Calculated properties

DFT (LDA) predicts that orthorhombic Cu₂Si₂S₃O₃ [Pmm2] (remark: doubtful: it includes the strain energy of another functional's geometry) has a mixing enthalpy with respect to Pmma CuSiO₃ and Pmma CuSiS₃ of 91.55 meV atom⁻¹.